Computed values

Task: estimate the DFT-HSE06 result for a complex of an O monovacancy and N replacing O in baddeleyite (zirconia) (charge 0, spin 1/2, on the O site with 4 Zr at a mean 2.21 Å and the O site with 3 Zr at a mean 2.09 Å, about C1 symmetry, nucleus: Zr with 6 O at 2.08 to 2.28 Å and 1 N at 2.21 Å, 6.23 Å from the atom with the most spin) (remark: hardly checked against measurements for such a metal; much of the isotropic part may be the PAW potential's error; the isotropic part is numerically unsure by about 3 MHz; the orbital term is left out, and may be large; the isotropic part lacks core polarization).
Answer: isotropic ⁹¹Zr HFCC -10.3 MHz